monoclinic C4H12ORe (C2/c); r2SCAN+rVV10; Re spin moment magnitude (with SOC) 0.36 Bohr magnetons
monoclinic LiPa2O5 (C2/c); DFT (r2SCAN); Pa spin moment magnitude (with SOC) 0.30 Bohr magnetons; spin contribution to the total magnetic moment with SOC 0.78 μB per formula unit
monoclinic MnFeTe4 (P2/m); r2SCAN+rVV10; Mn spin moment magnitude (with SOC) 3.66 Bohr magnetons; Fe spin moment magnitude (with SOC) 2.58 Bohr magnetons; Te spin moment magnitude (with SOC) 0.14 Bohr magnetons; spin contribution to the total magnetic moment with SOC 5.50 μB per formula unit
monoclinic TlSc2I6 (C2/m); r2SCAN+rVV10; Sc spin moment magnitude (with SOC) 0.33 Bohr magnetons
FePd6Te (P4/mmm); DFT (r2SCAN); Fe spin moment magnitude (with SOC) 3.60 Bohr magnetons; spin contribution to the total magnetic moment with SOC 4.46 μB per formula unit
monoclinic Rb3NpO4 (P2/c); r2SCAN+U; Np spin moment magnitude (with SOC) 1.67 Bohr magnetons; spin contribution to the total magnetic moment with SOC 1.88 μB per formula unit
alpha-VIr; DFT (r2SCAN); V spin moment magnitude (with SOC) 0.22 Bohr magnetons
tetragonal SrCo2Sb2 (I4/mmm); DFT (r2SCAN); Co spin moment magnitude (with SOC) 1.05 Bohr magnetons; spin contribution to the total magnetic moment with SOC 1.97 μB per formula unit
monoclinic FeSnF4 (P2_1/c); r2SCAN+U; Fe spin moment magnitude (with SOC) 3.43 Bohr magnetons
Na2HgMnCl6 (P21/c); r2SCAN+U; Mn spin moment magnitude (with SOC) 4.47 Bohr magnetons
tetragonal NpTe2 (P4/nmm); r2SCAN+rVV10; Np spin moment magnitude (with SOC) 3.74 Bohr magnetons; spin contribution to the total magnetic moment with SOC 3.87 μB per formula unit
tetragonal FeNi9Sb2 (P4/mmm); DFT (r2SCAN); Fe spin moment magnitude (with SOC) 3.24 Bohr magnetons
monoclinic TlPu(AsO4)2 (C2/m); DFT (r2SCAN); Pu spin moment magnitude (with SOC) 2.59 Bohr magnetons; spin contribution to the total magnetic moment with SOC 2.85 μB per formula unit
tetragonal Ni4Pt5 (I4/mmm); DFT (r2SCAN); Ni spin moment magnitude (with SOC) 1.01 Bohr magnetons; Pt spin moment magnitude (with SOC) 0.20 Bohr magnetons; spin contribution to the total magnetic moment with SOC 4.71 μB per formula unit
rhombohedral Ba3UVS6 (R-3c); r2SCAN+rVV10; U spin moment magnitude (with SOC) 1.89 Bohr magnetons; V spin moment magnitude (with SOC) 2.24 Bohr magnetons
Sr8TlIn2 (C2/m); DFT (r2SCAN); Tl spin moment magnitude (with SOC) 0.15 Bohr magnetons; spin contribution to the total magnetic moment with SOC 0.97 μB per formula unit
CeAm2N3 (Immm); DFT (r2SCAN); Ce spin moment magnitude (with SOC) 0.49 Bohr magnetons; Am spin moment magnitude (with SOC) 5.45 Bohr magnetons; N spin moment magnitude (with SOC) 0.21 Bohr magnetons; spin contribution to the total magnetic moment with SOC 12.60 μB per formula unit
orthorhombic VPd2Au5 (Pbam); DFT (r2SCAN); V spin moment magnitude (with SOC) 2.26 Bohr magnetons
orthorhombic Na2PuBr5 (Cmcm); r2SCAN+rVV10; Pu spin moment magnitude (with SOC) 4.61 Bohr magnetons; spin contribution to the total magnetic moment with SOC 4.86 μB per formula unit
rhombohedral Na3Tl3CoO8 (R-3m); DFT (r2SCAN); Co spin moment magnitude (with SOC) 0.91 Bohr magnetons; spin contribution to the total magnetic moment with SOC 1.00 μB per formula unit
monoclinic Tl3PuBr2Cl6 (C2/m); r2SCAN+rVV10; Pu spin moment magnitude (with SOC) 3.97 Bohr magnetons; spin contribution to the total magnetic moment with SOC 4.24 μB per formula unit
NaSrPuCl6 (P-31c); r2SCAN+rVV10; Pu spin moment magnitude (with SOC) 4.55 Bohr magnetons; spin contribution to the total magnetic moment with SOC 4.86 μB per formula unit
monoclinic PbCe4S8 (C2/m); r2SCAN+rVV10; Ce spin moment magnitude (with SOC) 0.54 Bohr magnetons
K3PaPu2Se6 (C2/m); r2SCAN+rVV10; Pa spin moment magnitude (with SOC) 1.01 Bohr magnetons; Pu spin moment magnitude (with SOC) 4.89 Bohr magnetons; spin contribution to the total magnetic moment with SOC 11.61 μB per formula unit
MnAu6In (C2/m); DFT (r2SCAN); Mn spin moment magnitude (with SOC) 4.34 Bohr magnetons; spin contribution to the total magnetic moment with SOC 4.47 μB per formula unit
tetragonal Rh4PdPt5 (P4/mmm); DFT (r2SCAN); Pd spin moment magnitude (with SOC) 0.24 Bohr magnetons; spin contribution to the total magnetic moment with SOC 1.35 μB per formula unit
monoclinic Sr3La2PuTe6 (C2/m); r2SCAN+rVV10; Pu spin moment magnitude (with SOC) 5.23 Bohr magnetons
monoclinic In3UBr6 (P2_1/c); r2SCAN+U; U spin moment magnitude (with SOC) 2.67 Bohr magnetons; spin contribution to the total magnetic moment with SOC 2.90 μB per formula unit
monoclinic PbY2CoO6 (P2_1/c); r2SCAN+U; Co spin moment magnitude (with SOC) 2.58 Bohr magnetons
tetragonal ZrPt5Zn4 (P4/mmm); DFT (r2SCAN); Zr spin moment magnitude (with SOC) 0.30 Bohr magnetons; spin contribution to the total magnetic moment with SOC 0.45 μB per formula unit
hexagonal CeIrAlH2 (P6_3/mmc); DFT (r2SCAN); Ce spin moment magnitude (with SOC) 0.87 Bohr magnetons
monoclinic Ba3AgBi6Se13 (P2_1/m); r2SCAN+rVV10; Ag spin moment magnitude (with SOC) 0.16 Bohr magnetons; spin contribution to the total magnetic moment with SOC 0.89 μB per formula unit